Calculated properties

Crystal & Symmetry & System & Method & Result \\
\hline
ordered W$_{0.75}$Mo$_{0.25}$S$_{2}$ & Imm2 & under uniaxial strain of -1% in the [100] direction & PBE+D3(BJ) & lattice constant a 3.121 Å; lattice constant b 24.26 Å; lattice constant c 5.472 Å; density 7.247 g/cm³; mean distance to the nearest neighbour 2.400 Å; shortest distance from W to its first shell of neighbours 2.400 Å \\
YInGa$_{4}$Al$_{2}$N$_{8}$ & Pm & under uniaxial strain of -2.4% in the [100] direction & DFT (PBEsol) & lattice constant a 5.563 Å; lattice constant b 3.291 Å; lattice constant c 10.69 Å; density 5.502 g/cm³; mean distance to the nearest neighbour 1.938 Å; shortest distance from Y to its first shell of neighbours 2.116 Å \\